Calculated properties

PBE+D4 predicts that rock-salt NaBr (Fm-3m) has a hole mass (harmonic mean over directions) of 0.998 m_e. DFT-PBEsol gives cubic perovskite CsCaBr3 (Pm-3m) a mean electron effective mass of 0.33 electron masses.